Computed values

formula  symmetry  theory  result  lab value
K5AuCl4  C2/m, monoclinic  rev-vdW-DF2  density 2.78 g/cm³; energy above competing phases 24 meV/atom  -
trisodium phosphate  Pmn21, orthorhombic  r²SCAN+rVV10  density 2.54 g/cm³; energy above competing phases 22 meV/atom; cohesive energy 4.68 eV/atom  Na3PO4 (P-421c): cohesive energy = 3550.7 kJ/mol (298 K)
LiZn2InTe4  I-42m, tetragonal  r²SCAN+rVV10  density 5.26 g/cm³; energy above competing phases 9 meV/atom; cohesive energy 2.84 eV/atom  -
erbium disilicate  C2/m, monoclinic  r2SCAN  density 5.97 g/cm³; energy above competing phases -24 meV/atom  density = 5.81 g/cm³ (type C (monoclinic), powder, X-ray density)
Ca2ZnGa3  Cm, monoclinic  r2SCAN  density 4.73 g/cm³; energy above competing phases 0 meV/atom; cohesive energy 2.91 eV/atom; states at Fermi level 0.31 per eV per atom  -
Rb2PtAs2  Cmcm  r²SCAN+rVV10  density 5.73 g/cm³; energy above competing phases -10 meV/atom; cohesive energy 3.38 eV/atom  -
YAg3O4  Pm-3n, cubic  r2SCAN  density 7.25 g/cm³; energy above competing phases 203 meV/atom; cohesive energy 4.14 eV/atom; states at Fermi level 0.38 per eV per atom  -
YZr4O9  P1, triclinic  r2SCAN  density 5.77 g/cm³; energy above competing phases 83 meV/atom; cohesive energy 7.39 eV/atom  -
ZrNi4Pt  F-43m, cubic  r2SCAN  density 11.34 g/cm³; energy above competing phases -33 meV/atom; cohesive energy 5.50 eV/atom; states at Fermi level 0.66 per eV per atom  -
GdCoRu  Imma, orthorhombic  r2SCAN  density 10.36 g/cm³; energy above competing phases -19 meV/atom; cohesive energy 5.22 eV/atom; states at Fermi level 0.92 per eV per atom  -
MgCr2V2S8  Imm2, orthorhombic  r2SCAN  density 3.31 g/cm³; energy above competing phases 60 meV/atom; cohesive energy 4.29 eV/atom  -
HfSe  P-6m2, hexagonal  r²SCAN+rVV10  density 11.18 g/cm³; energy above competing phases -70 meV/atom; cohesive energy 6.07 eV/atom; states at Fermi level 0.06 per eV per atom  -
Ba4GaSn3  Pmm2  r2SCAN  density 5.18 g/cm³; energy above competing phases 32 meV/atom; cohesive energy 3.35 eV/atom; states at Fermi level 0.39 per eV per atom  -
Y3SiS2  Immm, orthorhombic  r2SCAN  density 4.39 g/cm³; energy above competing phases -7 meV/atom; cohesive energy 5.70 eV/atom; states at Fermi level 0.26 per eV per atom  -
GaSe2  P-1, triclinic  r²SCAN+D4  density 4.87 g/cm³; energy above competing phases 89 meV/atom  -
Ca2AlSi3  Imm2, orthorhombic  r2SCAN  density 2.52 g/cm³; energy above competing phases 39 meV/atom; cohesive energy 4.05 eV/atom; states at Fermi level 0.29 per eV per atom  -
K3Y(BO3)2  Pnnm, orthorhombic  r2SCAN  density 3.05 g/cm³; energy above competing phases -44 meV/atom; cohesive energy 5.71 eV/atom  -
SbSiTe3  R-3, rhombohedral  rev-vdW-DF2  density 5.49 g/cm³; energy above competing phases -29 meV/atom  -
Hf2TaVN2  P4mm  r2SCAN  density 12.93 g/cm³; energy above competing phases 15 meV/atom; cohesive energy 7.13 eV/atom; states at Fermi level 0.40 per eV per atom  -
CaBe2P2  P-3m1, trigonal  r2SCAN  density 2.49 g/cm³; energy above competing phases -121 meV/atom; cohesive energy 4.16 eV/atom  -
Cd2ZnSe2S  Imm2  r2SCAN  density 5.23 g/cm³; energy above competing phases 38 meV/atom; cohesive energy 2.73 eV/atom  -
Ca3GeN  Pm-3m  r2SCAN  density 3.12 g/cm³; energy above competing phases -2 meV/atom; cohesive energy 3.86 eV/atom; states at Fermi level 0.58 per eV per atom  -
spinel CuInSnS4  Imma, orthorhombic  r2SCAN  density 4.85 g/cm³; energy above competing phases -17 meV/atom; cohesive energy 3.63 eV/atom  CuInSnS4 (cubic, Fd-3m): density = 4.906 g/cm³ (calculated from X-ray cell)
LiCd3  P63/mmc, hexagonal  r2SCAN  density 7.31 g/cm³; energy above competing phases -15 meV/atom; cohesive energy 1.39 eV/atom; states at Fermi level 0.27 per eV per atom  -